Computed values

Q: What does GGA-PBEsol give for Ba3SrH6Br2 [Cm, no. 8]?
A: The bulk modulus B is 34 GPa.

Task: estimate the PET-OMAD-S (machine-learned potential) result for ScLaAl2Si2 [P-3m1, no. 164].
Answer: bulk modulus B 80 GPa

Task: estimate the PET-MAD-S 1.6 (machine-learned potential) result for YCuZnAl [R3m, no. 160].
Answer: bulk modulus B 78 GPa

Q: What does MACE-MPA-0 (machine-learned potential) give for ScCoPdIn [F-43m, no. 216]?
A: The bulk modulus B is 118 GPa.

Q: What does PET-OMat-S (machine-learned potential) give for NaSbO2 [C2/c, no. 15]?
A: The bulk modulus B is 33 GPa.

Task: estimate the rVV10 result for Pt5S3Se5Te2 [P3m1, no. 156].
Answer: bulk modulus B 49 GPa

Q: What does PET-OMat-S+D3(BJ) (machine-learned potential) give for CdHgZn4Se6 [P3m1, no. 156]?
A: The bulk modulus B is 56 GPa.

Q: What does BEEF-vdW give for Cs2GeCl5I [I4mm, no. 107]?
A: The bulk modulus B is 10 GPa.

Task: estimate the GGA-PBEsol result for MgLa2SiO6 [R-3, no. 148].
Answer: bulk modulus B 178 GPa

Q: What does GGA-PBEsol give for ScZrRuRh [F-43m, no. 216]?
A: The bulk modulus B is 176 GPa.

Task: estimate the HSE result for TiNbPtAl3 [Amm2, no. 38].
Answer: bulk modulus B 157 GPa

Task: estimate the GGA-PBEsol result for Be2ZnHgS4 [P-42m].
Answer: bulk modulus B 82 GPa

Q: What does HSE give for TaMo2SiC4 [P3m1, no. 156]?
A: The bulk modulus B is 233 GPa.

Q: What does GGA-PBEsol give for NaAgS [F-43m, no. 216]?
A: The bulk modulus B is 50 GPa.

Task: estimate the GGA-PBEsol result for Mg2SnGeAsP3 [P1, no. 1].
Answer: bulk modulus B 61 GPa

Q: What does GGA-PBEsol give for HfNb [Cmmm, no. 65]?
A: The bulk modulus B is 142 GPa.